Computed values

Q: What does r²SCAN+rVV10 give for a surface Ge atom (bonded to H and 2 Ge, and to C of the adsorbate; 1.4 Å below the adsorbate-free surface's top heavy atom) beside reacted acetic acid (inserted into a surface Ge-Si bond) on Si₀.₅Ge₀.₅(100) with OH and H coadsorbed at the Si and Ge sites, respectively, of every dimer, on alternate sides of the row (0.82 nm⁻² coverage) (remark: one random arrangement of the alloy; other products may be lower)?
A: The germanium–hydrogen bond length is 1.55 angstrom, the smallest bonded Ge–Ge distance is 2.42 angstrom, the longest Ge–Ge bond is 2.44 angstrom and the length of the Ge-C bond to the adsorbed species is 2.03 angstrom.